Calculated properties

| compound | space group | method | theoretical lowest direct bandgap [eV] | theoretical E$_{g}$ (with SOC) [eV] |
|---|---|---|---|---|
| Sr$_{2}$P$_{7}$Br | P2$_{1}$3, No. 198 | HSE | 2.86 | 2.83 |